We ran r2SCAN+rVV10 on the reaction Si-O + H2O → Si-OH + H-O of one molecule with one Si-O bond in vitreous Na$_{2}$Si$_{2}$O$_{5}$ (one representative site: d(Si–O) = 1.63 Å, attacked Si neighbors 4 O, leaving O neighbors 2 Si + 1 Na, ∠Si–O–X = 117°, 122° from this bond) (remark: a learned potential made the glass; other bonds change too) and found that its change in zero-point energy on forming the prereaction complex from the gas-phase molecule and the empty glass is 0.12 eV and its zero-point energy correction to the reaction energy (relative to the free gas and the empty glass) is 0.06 eV.
When the etch step SF6(g) → F (on 1 Zr) + F (on 2 Zr) + SF4 (on 1 Zr), where the SF4 is held only through its F, with no bond from its S to the surface (SF6 breaking its S-F bond) on clean ($\bar{1}$11)-oriented slab of monoclinic ZrO$_{2}$ (simulation cell with a 1.33 nm² cross-section parallel to the surface) is calculated with transition-state theory on HSE06-D3(BJ)//r2SCAN+rVV10 (remark: not checked against measurements; its electronic state is in doubt; the path was followed in a higher electronic state), the log10 of the gas-surface reaction rate per open site in s⁻¹ at 1 Torr and 25 °C, gas phase as the initial state is -32.2, the log10 of the gas-surface reaction rate per open site in s⁻¹ at 1 Torr and 250 °C, gas phase as the initial state is -16.5, the log10 of the gas-surface reaction rate per open site in s⁻¹ at 1 Torr and 600 °C, gas phase as the initial state is -7.9, the base-10 logarithm of the forward rate constant in s⁻¹ at 25 °C, with the adsorbed state as the initial state is -27.8, the base-10 logarithm of the forward rate constant in s⁻¹ at 250 °C, with the adsorbed state as the initial state is -9.7 and the base-10 logarithm of the forward rate constant in s⁻¹ at 600 °C, with the adsorbed state as the initial state is 0.1.
We ran r2SCAN+rVV10 on AlHMe2 adsorbed on bare Co(0001) (coverage 1.19 per nm², reacted: split into AlCH3 (on Co), H (on Co) and CH3 (on Co), 1 Al-H and 1 Al-C bonds opened) and found that its nonlocal correlation contribution to the adsorption energy (dispersion) is -0.46 eV.
We ran non-spin-polarized r2SCAN+rVV10//rev-vdW-DF2 in VASP on CH$_{2}$N(ads) → CH$_{2}$(ads) + N(ads) on Al$_{3}$Ti(110) (remark: the same calculation in rev-vdW-DF2 missed its lab check; these minima needn't be the lowest) and found that its E$_{a}$,fwd (from the adjacent pre-TS minimum) is 1.158 eV and its E$_{a}$,rev from the local minimum directly following the TS is 1.445 eV.
When Hf$_{0.5}$Zr$_{0.5}$O$_{2}$ in the tetragonal P42/nmc structure with Sr replacing 3.12% of the cations, charge-balanced by vacancies on 1.56% of the O sites (in-plane cell vectors of the polar phase's (111) plane scaled by -2% biaxial strain, own orientation of lowest energy, one special quasi-random Zr$_{16}$Hf$_{15}$SrO$_{63}$ cell) is calculated with LDA (remark: the same calculation in r2SCAN+rVV10 missed its lab check; the tetragonal cell is distorted, and is tetragonal only on average), the orientationally averaged static dielectric constant, clamped cell is 26.9, the clamped out-of-plane static dielectric constant, with the fourfold axis tilted about 55° from the normal is 28.3, the lowest principal clamped static permittivity ε^S is 23.0, the intermediate principal static dielectric constant (strain-clamped) is 28.2 and the largest principal static ε$_{r}$ at constant strain is 29.3.
When a Zn atom (bonded to 5 O; 3.20 Å from the defect) at an O vacancy holding one H (charge -1; as H on metal; the missing O was bonded to 1 In, 2 Ga and 1 Zn; nearest metals Ga at 1.6 Å, In at 1.8 Å, Ga at 2.1 Å, Zn at 2.6 Å and Zn at 3.6 Å) in amorphous 1:2:1 indium-gallium-zinc oxide is calculated with LAK on r2SCAN geometries (remark: such values missed their lab check; a learned potential made the glass; metals trap two of the electrons, and in HSE06 such forms are almost never as stable as charge +1), the ⁶⁷Zn quadrupole coupling constant (C_Q) is -20.9 MHz.
When H interstitial in amorphous In-Ga-Zn-O (In:Ga:Zn = 1:3:2) (charge +1, H bonded to an O whose Ga neighbours lie at 1.95 and 1.99 Å, next O at 2.35 Å from the H) is calculated with r²SCAN (remark: a learned potential made the glass; this method's wavenumbers just missed their lab check), the harmonic ν(O-H) is 3604 cm-1, the length of the O–H bond is 0.974 Å and the H Bader charge is 0.61 e.
We ran PBEsol + defect scattering theory on substitutional Cu in Nb (Im$\bar{3}$m) and found that its Δρ$_{0}$/c in the dilute limit is 3.57 μΩ cm per at.%.
When Al vacancy diffusion along the Σ3(112)[1$\bar{1}$0] symmetric tilt grain boundary in CsCl-type NiAl is calculated with RPBE (remark: not checked against measurements), the migration barrier along [1$\bar{1}$0] is 1.41 eV, the migration barrier along [11$\bar{1}$] is 1.72 eV, the excess migration barrier over bulk for the easiest direction is -0.24 eV and the migration barrier in the easiest direction minus the bulk's, plus the segregation energy is -0.57 eV.
When the gas-phase dissociative electron attachment e⁻ + SiMe3(CH2tBu) → SiMe2(CH2tBu) + CH3⁻ is calculated with ωB97M-V//ωB97X-D3(BJ) (remark: not checked against measurements), the 0 K thermochemical threshold energy is 3.92 eV.
We ran HSE06 on r2SCAN geometries on a Zn atom (bonded to 4 O; 2.20 Å from the defect) at an O vacancy holding one H (charge +1; as H on metal; the missing O was bonded to 2 In and 2 Zn; nearest metals Zn at 2.0 Å, In at 2.2 Å, Zn at 2.2 Å, In at 2.3 Å and Ga at 3.7 Å) in amorphous 5:1:6 indium-gallium-zinc oxide (remark: such values missed their lab check; a learned potential made the glass) and found that its ⁶⁷Zn quadrupole coupling constant (C_Q) is 22.7 MHz.
We ran r2SCAN molecular dynamics on the recoil ejection of Ge from the surface of bare (100) face of Ge with tilted dimers in p(2×2) periodicity (kick along the outward normal to the Ge atom, which has 4 Ge-Ge bonds to the surface and lies 1.62 Å below the highest atom, 1.28 nm² cell at 0 K, one trajectory after a recoil of 9.06 eV) and found that its site-projected magnetic moment of the Ge (atomic spheres) at 102.8 fs is 0.33 μB, its site-projected magnetic moment of the Ge (atomic spheres) at 125.41 fs is 0.54 μB, its site-projected magnetic moment of the Ge (atomic spheres) at 152.13 fs is 0.68 μB, its site-projected magnetic moment of the Ge (atomic spheres) at 189.4 fs is 0.72 μB and its site-projected magnetic moment of the Ge (atomic spheres) at 237.26 fs is 0.74 μB.
We ran rev-vdW-DF2 on the reaction TiCpCl3* + SiI3* → TiCpCl2* + SiClI3* on Si-terminated TiSi(210) (axes b < c < a) (remark: a lower path, on which other bonds change too, may exist; a much lower path may exist; further bonds break past the saddle) and found that its d$_{TS}$(Ti-Cl), breaking bond is 3.10 Å, its Cl···Si distance in the TS geometry (bond making) is 4.12 Å, its magnitude of the imaginary frequency at the transition state in the rigid-slab approximation is 68 cm-1, its q$_{ads}$(TS), net Bader charge is -1.21 e and its ZPE(TS) − ZPE(reactant state) is 0.01 eV.
We ran rev-vdW-DF2 on r2SCAN+rVV10 geometries on one CO molecule in organosilicate glass (SiCOH) in porous form (methyl:Si = 2:3, cell formula Si$_{27}$C$_{18}$O$_{45}$H$_{54}$) (at the bottleneck of one simulation cell, centered 3.03 Å from the nearest atom of the unperturbed glass, shortest guest–host contact O···H 2.97 Å) (remark: not checked against measurements; the glass is a bond-switching model; the gas only turns or shifts at the saddle; the top is approximate, as no saddle converged) and found that its permeation energy barrier ΔE$_{perm}$ (top of the easiest pathway through the glass, with the free gas as zero) is -0.12 eV and its diffusion energy barrier ΔE$_{diff}$ (top of the easiest pathway through the glass, with the lowest-energy site as zero) is 0.08 eV.
When Ta(HF)(NH)F adsorbed on N-terminated ε-TaN(10-11) is calculated with RPBE//rev-vdW-DF2 (remark: the same calculation in rev-vdW-DF2 missed its lab check), the formation energy referenced to solid Ta and gas-phase HF, NH$_{3}$ and H$_{2}$ is -2.69 eV.
We ran rev-vdW-DF2 on the reaction CH3CH2OH* → CH3CH2O* + H* on Mo(110) precovered with 10.7 F per nm² (1.12 nm² cell) (remark: this method missed its lab check on clean surfaces' barriers; the layer has a lower arrangement that the search missed; the barrier may be too high, as the path starts above the reactants' lowest state; any barrier to entering the layer is left out) and found that its transition-state level on the energy profile, with the gas-phase reactant as zero is -0.45 eV.
We ran B2GP-PLYP-D3(BJ)//ωB97X-D3(BJ) on the gas-phase DEA reaction MoOS + e⁻ → MoS + O⁻ (remark: not checked against measurements) and found that its 0 K thermochemical threshold energy is 5.32 eV.
When N on O's site in amorphous In-Zn oxide (In:Zn = 1:3) (at an O site originally bonded to Zn at 1.96 Å, Zn at 1.96 Å, Zn at 1.99 Å, In at 2.18 Å, Fermi level at the conduction band minimum, against ½N2 and ½O2) is calculated with HISS (remark: a learned potential made the glass; not checked against measurements, and a related check on crystals missed; a single hole may be bound too weakly; one site in one model; may include the glass's own relaxation), the energy of formation for charge state 0 is 4.92 eV.
We ran ωB97M-V//ωB97X-D3(BJ) on the dissociation of MoH(CO)3 into Mo(CO)3 and H in the gas phase (remark: not checked against measurements) and found that its 0 K bond dissociation energy is 1.86 eV.
We ran r2SCAN+rVV10 on a C atom (in C2H5O; bonded to 3 H and C) of reacted MeCHO (turned into C2H5O (with H from the slab, on Ru)) on H/Ru(0001) (1 ML, fcc hollow) (at a coverage of 0.99/nm²) (remark: other products may be lower) and found that its C-H bond distance is 1.09 Å, its bond distance R(C–C) is 1.51 Å and its height h above the top non-H atom of the adsorbate-free slab is 3.6 Å.
When gaseous MgCp(SMe) (name: (cyclopentadienyl)(methanethiolato)magnesium) is calculated with ωB97M-V//ωB97X-D3(BJ), the Mg 3s AO contribution to the excess-electron MO (optimized anion) is 58 %, the S 3p AO contribution to the excess-electron MO (optimized anion) is 9 %, the proportion of the added electron's orbital lying outside the occupied shells of the free atoms at the optimized anion geometry is 26 % and the r$_{rms}$ of the extra electron's orbital in the relaxed anion is 2.7 Å.
When F at the Σ5 (001) twist grain boundary in fcc Ir (one solute atom per 0.74 nm²) is calculated with GGA-PBEsol (remark: only its sign in r2SCAN was checked against measurements), the ΔW$_{sep}$ per solute atom (Rice-Wang), solute at the most stable site of either fracture surface, negative for embrittlement is -3.25 eV.
We ran one-shot HSE06 on r2SCAN+rVV10 orbitals and geometries on a free-standing (110) film of 5 cation layers cut from zinc blende (F-43m) ZnO (indexed with a = 4.5 Å, b = 4.5 Å, c = 4.5 Å, no adsorbates) (remark: this method missed its lab check; the k-mesh can miss a band edge) and found that its ionization energy from the bulk VBM averaged over both surfaces is 7.33 eV.
When the gas-phase reaction CH3CH(CH3)CH3 → CH3C(CH3)CH3 + H is calculated with ωB97M(2)//PBE0-D3(BJ) (remark: not checked against measurements), the ΔH_298K of reaction is 406.5 kJ/mol.
When a B-on-Ge substitution in hexagonal GeO$_{2}$ (charge +1, spin 1, about C1 symmetry, nucleus: Ge with 4 O at 1.72 to 1.83 Å, 4.13 Å from the atom with the most spin) is calculated with HSE (remark: a lower, rearranged state exists; the isotropic part lacks core polarization), the principal HFCC A(⁷³Ge), smallest in magnitude is 6.46 MHz, the intermediate-magnitude principal value of the ⁷³Ge hyperfine tensor is 6.68 MHz and the ⁷³Ge principal hyperfine coupling constant (largest in magnitude) is 6.74 MHz.
We ran HSE on the N vacancy complexed with a Sc-on-Ga substitution in wurtzite GaN (P6$_{3}$mc) (total magnetic moment 0 μB for q = +3 and 1 μB for q = +2, metastable configuration at q = +3) (remark: the pair isn't bound at some charges) and found that its ΔQ (+3/+2) is 3.40 amu^½ Å and its largest single-atom relaxation between charge states +3 and +2 is 0.23 Å.
We ran r2SCAN+rVV10 on polar orthorhombic (Pca2_1) HfO$_{2}$, Sn on 6.25% of cation sites, uncompensated O vacancies on 1.56% of O sites (fully relaxed, single Hf$_{30}$Sn$_{2}$O$_{63}$ SQS) and found that its mass density is 10.322 g/cm^3 and its effective polar-mode frequency is 306 cm-1.
We ran r2SCAN+rVV10 on antipolar orthorhombic (Pbca) Hf0.5Zr0.5O2 with Si on 3.12% of the cation sites and uncompensated vacancies on 1.56% of the O sites (stress-free, one quasi-random Zr16Hf15SiO63 cell) and found that its volume per cation site is 32.98 Å3.
We ran DD-PBE0 on HSE06 geometries on Si on Hf's site next to interstitial N in monoclinic HfO2 (P21/c) (charge 0, spin 1/2, about C1 symmetry, nucleus: Hf with 7 O at 2.03 to 2.36 Å and 1 N at 2.77 Å, 2.77 Å from the atom with the most spin) (remark: this charge is never the stable one) and found that its net unpaired spin inside the atomic Voronoi polyhedron is 0.013 electrons.
We ran RPBE on the C11b WSi$_{2}$ (334)[1$\bar{1}$0] symmetric tilt grain boundary (remark: not checked against measurements) and found that its excess energy of the grain boundary per unit area is 1.893 J/m^2.
When polar orthorhombic (Pca21) HfO2 with Sm on 12.5% of the cation sites and compensating vacancies on 3.12% of the O sites (stress-free, one quasi-random Hf28Sm4O62 cell, lowest unconstrained path found for polarization reversal in 32 formula units) is calculated with r2SCAN+rVV10 (remark: not checked against measurements), the ferroelectric switching barrier is 48.8 meV per formula unit.
We ran B2GP-PLYP-D3(BJ)//ωB97X-D3(BJ) on gaseous RuCl2(NH2)⁻ (triplet, anion of: amidodichlororuthenium) (remark: the singlet is spin-contaminated, so the true gap is probably about twice this) and found that its E(singlet) − E(triplet) is 0.40 eV.